## [Y(HO2)3(H2O)3](aq), roughly capped square antiprismatic, singlet, ligand bound by 3 O and 3 OH, protonated at coordinated O ×3; ligand, in any protonation state: peroxide
ωB97M-V/SMD//B3LYP-D4 with no outer waters results
lowest Wiberg bond order from Y to the ligand's O: 0.44
highest Wiberg bond order from Y to the ligand's O: 0.46
lowest Wiberg bond order from Y to the ligand's OH: 0.22
highest Wiberg bond order from Y to the ligand's OH: 0.24
smallest WBI between Y and a coordinated water molecule: 0.27
Y–H₂O Wiberg bond order (highest value): 0.29